First-principles data

Calculations on hole carriers in zircon-type lutetium vanadate with HSE06 + spin-orbit coupling yield a (PF/τ)_max (300 K) of 13 ×10¹⁰ W/(m K² s), a (PF/τ)_max (600 K) of 33 ×10¹⁰ W/(m K² s) and a (PF/τ)_max (900 K) of 47 ×10¹⁰ W/(m K² s).
Calculations on Sb(0001) deposited on GaN(10−10) (wurtzite type) with r2SCAN+rVV10 (remark: this method failed its lab check) yield an interfacial cleavage energy of 0.54 J/m², a work of adhesion W_ad (at most 2γ_metal) of 0.43 J/m² and an equilibrium contact angle of 0 deg.